Formula, System, Theory, Remark, 0 K thermochemical limit for the reaction [eV]
electron-attachment-induced fragmentation of vapor-phase OsO2 into OsO⁻ and neutral O, -, B2GP-PLYP-D3(BJ)//ωB97X-D3(BJ), not checked against measurements, 4.63
gas-phase dissociative ionization e⁻ + Se(SiMe3)Cl → Se(SiMe3) + Cl⁺ + 2 e⁻, -, PBE0-D3(BJ)//ωB97X-D3(BJ), not checked against measurements, 15.64
the gas-phase ion-pair formation e⁻ + WOCl4(OH2) → WCl4(OH2)⁺ + O⁻ + e⁻, -, B2GP-PLYP-D3(BJ)//ωB97X-D3(BJ), not checked against measurements, 12.50
the gas-phase dissociative ionization e⁻ + Ir(acac)(CO) → Ir(acac)⁺ + CO + 2 e⁻, acac: acetylacetonato, ωB97M-V//ωB97X-D3(BJ), not checked against measurements; far from the other functionals, 9.64
the gas-phase dissociative ionization e⁻ + CuCl(C2H4) → Cu(C2H4) + Cl⁺ + 2 e⁻, -, CCSD(T)//ωB97X-D3(BJ), not checked against measurements, 18.17
gas-phase dissociative ionization e⁻ + Al(EtCp) → Al⁺ + EtCp + 2 e⁻, -, CCSD(T)//ωB97X-D3(BJ), not checked against measurements, 9.92
gas-phase dissociative electron attachment e⁻ + ZnMePh → ZnMe + Ph⁻, -, r²SCAN-D4//ωB97X-D3(BJ), not checked against measurements, 2.44
Ga(AsH3)⁺ + Cl + 2e⁻ channel in electron ionization of gaseous GaCl(AsH3), -, B2GP-PLYP-D3(BJ)//ωB97X-D3(BJ), not checked against measurements, 10.03
gas-phase ion-pair formation e⁻ + GaCp → Ga⁺ + Cp⁻ + e⁻, -, r²SCAN-D4//ωB97X-D3(BJ), not checked against measurements, 8.06
dissociative ionization of gaseous SnOF2 into SnF2 + O⁺ + 2 e⁻ by electron impact, -, PBE0-D3(BJ)//ωB97X-D3(BJ), not checked against measurements, 15.65
the gas-phase dissociative ionization e⁻ + InH2(tBu) → InH2⁺ + tBu + 2 e⁻, -, ωB97M-V//ωB97X-D3(BJ), not checked against measurements, 8.87
gas-phase DI process e⁻ + RuCl2(CO)3 → 2e⁻ + RuCl2(CO)2⁺ + CO, -, B2GP-PLYP-D3(BJ)//ωB97X-D3(BJ), not checked against measurements; a ground state's spin is unsure, 10.86
gas-phase dissociative ionization e⁻ + MoCl(PMe3) → MoCl⁺ + PMe3 + 2 e⁻, -, CCSD(T)//ωB97X-D3(BJ), not checked against measurements, 9.86
gas-phase dissociative electron attachment e⁻ + SiMeBr → SiMe + Br⁻, -, r²SCAN-D4//ωB97X-D3(BJ), not checked against measurements, 0.54
dissociative attachment process e + GaCl(OH)2 → Cl⁻ + Ga(OH)2 in the gas phase, -, CCSD(T)//ωB97X-D3(BJ), not checked against measurements, 0.80
electron ionization of gaseous GeCl(OH)3 with neutral loss of GeCl(OH)2 to leave OH⁺ and 2 free electrons, -, CCSD(T)//ωB97X-D3(BJ), not checked against measurements, 17.41
gas-phase dissociative ionization e⁻ + Sc(SiMe3)Cl2 → Sc(SiMe3)Cl + Cl⁺ + 2 e⁻, -, PBE0-D3(BJ)//ωB97X-D3(BJ), not checked against measurements, 18.17
TaF⁺ + F + 2e⁻ channel in electron ionization of gaseous TaF2, -, ωB97M-V//ωB97X-D3(BJ), not checked against measurements; a ground state's spin is unsure, 14.12
gas-phase ion-pair formation e⁻ + InMe2(OCH2CF3) → InMe(OCH2CF3)⁺ + CH3⁻ + e⁻, -, r²SCAN-D4//ωB97X-D3(BJ), not checked against measurements, 9.15
the gas-phase dissociative ionization e⁻ + NtBu → tBu⁺ + N + 2 e⁻, parent molecule: tert-butylnitrene, PBE0-D3(BJ)//ωB97X-D3(BJ), not checked against measurements, 9.85
gas-phase dissociative electron attachment e⁻ + PH2(NMe2) → PH2⁻ + NMe2, -, r²SCAN-D4//ωB97X-D3(BJ), not checked against measurements, 1.35
gas-phase dissociative electron attachment e⁻ + Ta(O)Me2 → TaMe2⁻ + O, -, CCSD(T)//ωB97X-D3(BJ), not checked against measurements; a ground state's spin is unsure, 7.72
HfF4⁻ formation through loss of neutral AsH3 in DEA to gaseous HfF4(AsH3), -, r²SCAN-D4//ωB97X-D3(BJ), not checked against measurements, -0.13
electron ionization of gaseous IrCl2(OH) with neutral loss of IrCl2 to leave OH⁺ and 2 free electrons, -, ωB97M-V//ωB97X-D3(BJ), not checked against measurements; a ground state's spin is unsure, 15.45